[r2SCAN] hexagonal Ni3Si (P63/mmc): mean atomic volume = 10 Å³/atom
[HSE06] rhombohedral CsBaLa3Sb2Se3 (R3m): mean atomic volume = 36 Å³/atom
[r²SCAN+U] orthorhombic NaV3O6 (Cmcm): mean atomic volume = 13 Å³/atom
[r²SCAN+rVV10] cubic RbLi2Bi (Fm-3m): mean atomic volume = 26 Å³/atom